Computed values

K4InBr4Cl (#87) by hybrid DFT (HSE06) => ΔH_mix relative to K4InBr5 (I4/m) and K4InCl5 (I4/m) 4.253 meV/atom